Calculated properties

Calculations on a neutral P-on-Sb antisite (site 4 of 5) in In3Ga3PSb5 [Cm] (36-atom cell, from the pure elements) with PET-MAD-S 1.6 (machine-learned potential) yield a defect formation energy of -0.24 eV.

With HSE06, we obtain for a neutral Sn vacancy (VSn) in Sn2Ni9Sb [I4/mmm] (48-atom host supercell, chemical potentials taken from the elemental phases) (remark: doubtful: it includes the strain energy of another functional's geometry) a defect formation energy of 3.65 eV.

With LDA, we obtain for neutral interstitial Mg (Mg_i) in W4Zn3MgO16 [P2] (24-atom host supercell, chemical potentials taken from the elemental phases) (remark: doubtful: it includes the strain energy of another functional's geometry) a defect formation energy of -0.38 eV.

With MACE-MPA-0 (machine-learned potential), we obtain for neutral antisite Al on the In sublattice (AlIn) in AlInS2 [Pnma] (32-atom host supercell, chemical potentials taken from the elemental phases) (remark: doubtful: it includes the strain energy of another functional's geometry) a defect formation energy of 0.67 eV.